Calculated properties

revTPSS gives an In dopant on an Al site (site 1 of 7) in Al7GaN7As in Pm, monoclinic (1 in 14) (remark: doubtful: it includes the strain energy of another functional's geometry) a substitution energy E_sub of 2.78 eV.
HSE06 hybrid DFT predicts that the (11-20) surface of NiAgCu2 in R-3m (3.9 Å film) has a theoretical electronic band gap of 0.00 eV.
HSE06 hybrid DFT gives the Ba2Si3O8(001) surface in P2_1/c, monoclinic (13.9 Å film) a VBM depth below vacuum of 4.39 eV.
HSE06 hybrid DFT predicts that NiCaCN in P4/nmm, tetragonal has a density of states within about 0.4 eV of the Fermi energy of 0.212 states/eV per atom.
DFT (PBEsol) gives a Co dopant on a Mn site (6-fold site) in NiMn5S8 in I-4m2, tetragonal (1 in 10) a density of states within about 0.4 eV of the Fermi energy of 0.515 states/eV per atom, a near-EF spin polarization of -34.87 %, a net spin magnetic moment per cell of 8.051 μ_B and a highest spin magnetic moment among all atomic sites of 3.169 μ_B.
mBEEF gives a neutral N interstitial in Ag7Al in P-1 (24-atom cell, Ag-rich) (remark: doubtful: it includes the strain energy of another functional's geometry) a formation enthalpy of 1.93 eV.
SOGGA11 predicts that TlIn3ZrTe4 in P-1 (remark: doubtful: it includes the strain energy of another functional's geometry) has an energy relative to the composition-weighted average of Tl4ZrTe4 and In4ZrTe4 in their C2/m forms of 5.137 meV atom⁻¹.
DFT (PBEsol) predicts that ordered MgHf0.75Zr0.25RhGa in P-43m, cubic has a formation enthalpy of -0.54 eV per atom.
HSE06 hybrid DFT predicts that the PdNbZr2(110) surface in P4/mmm, tetragonal (9.5 Å film) has a workfunction of 3.99 eV.
HSE06 hybrid DFT predicts that the (010) surface of RbKC2 in Pnma (14.3 Å film) has an average nearest-neighbor distance of 2.115 Å, an extent of the slab's atomic coordinates along the surface normal of 11.74 Å and a shortest interatomic distance of 1.255 Å.
HSE06 hybrid DFT predicts that the CoBaTe2O8(100) surface in C2/m, monoclinic (12.7 Å film) has a surface formation energy of 0.73 J/m2.
DFT (PBEsol) gives ZnNiRhTa in I-4m2, tetragonal (remark: doubtful: the average over energy may be far from the value at the Fermi level itself, and can even change the other way) a density of states within about 0.4 eV of the Fermi energy of 0.574 states/eV per atom.
HISS predicts that the Ga2MgTe4(101) surface in I-42m, tetragonal (10.7 Å film) has a theoretical minimum vertical band gap of 2.237 eV.
r2SCAN meta-GGA gives the (001) surface of CaRhSn2 in Cmcm (3.7 Å film) a surface formation energy of 1.10 J/m2.
r2SCAN meta-GGA gives a (11-20) film of Ga3AlPSb3 (about 8 Å thick (on the ordered crystal's own axes), with Bi for the outermost Sb) an electron affinity of 3.65 eV.
WC gives a neutral In-site vacancy in InZr3N in Cmcm, orthorhombic (30-atom cell) a density of states within about 0.4 eV of the Fermi energy of 0.661 states/eV per atom.
r2SCAN meta-GGA predicts that a Co dopant on a Fe site (site 1 of 5) in Fe11Si in C2/m, monoclinic (1 in 33) has a substitution energy E_sub of -0.34 eV.
DFT (PBEsol) gives the ordered Mg0.5Hg0.25Zn0.25Te(11-20) surface in P3m1, trigonal (9.0 Å film) a theoretical minimum vertical band gap of 1.672 eV.
HSE12 predicts that neutral O in an interstitial position in Fe3LaGe2 in P6_3/mmc, hexagonal (36-atom cell) has a near-EF spin polarization of -13.08 % and a highest spin magnetic moment among all atomic sites of 3.116 μ_B.
rev-vdW-DF2 gives VTiHf2Te8 in C2/m, monoclinic a magnetization M of 0.11 μB per atom.
HSE06 hybrid DFT gives RaO in Fm-3m a lattice parameter a of 5.713 Å, a theoretical density of 8.622 g cm⁻³, an average nearest-neighbor distance of 2.856 Å and a shortest interatomic distance of 2.856 Å.
HSEsol gives a 2D slab of SiTe in C2, monoclinic (1 layer) a theoretical minimum vertical band gap of 1.200 eV.
HSE03 gives 2Ha-TaSe2 a density of states within about 0.4 eV of the Fermi energy of 0.574 states/eV per atom.
r2SCAN meta-GGA predicts that a N dopant on a C site in CoYC in P4_2/mmc, tetragonal (1 in 8) has a substitution energy E_sub of -1.87 eV.
r2SCAN+rVV10 predicts that a Fe dopant on a Ni site in Ga7Ni3 in Im-3m, cubic (1 in 12) has a substitution energy E_sub of 1.74 eV.
HSEsol+SOC gives the (100) surface of LaZnAl in Imm2 (9.2 Å film) (remark: doubtful: it includes the strain energy of another functional's geometry) a surface formation energy of 1.29 J/m2.
DFT (PBEsol) gives Cu2GeSe2Te in Imm2 a formation enthalpy of -0.17 eV per atom.
r2SCAN meta-GGA predicts that the Al3Ag5(11-20) surface in R3m, rhombohedral (7.3 Å film) has a theoretical electronic band gap of 0.00 eV.
r2SCAN meta-GGA predicts that the (010) surface of NbPtGe in P21/m (7.8 Å film) has a density of states within about 0.2 eV of the Fermi energy of 0.528 states/eV per atom.
HSE06 hybrid DFT gives AgLiSr2Te2F2 in P-4m2, tetragonal a theoretical electronic band gap of 2.80 eV.
HSE06 hybrid DFT gives a neutral W-site vacancy (site 1 of 5) in AlW5N6 in P3m1, trigonal (48-atom cell, from the pure elements) (remark: doubtful: it includes the strain energy of another functional's geometry) a formation enthalpy of 1.32 eV.
r2SCAN meta-GGA predicts that ordered Sr1.5Ca0.5IrAuIn4 in Cm, monoclinic has a density of states within about 0.4 eV of the Fermi energy of 0.440 states/eV per atom and an energy relative to the composition-weighted average of Sr2IrAuIn4 and Ca2IrAuIn4 in their Amm2 forms of 0.242 meV atom⁻¹.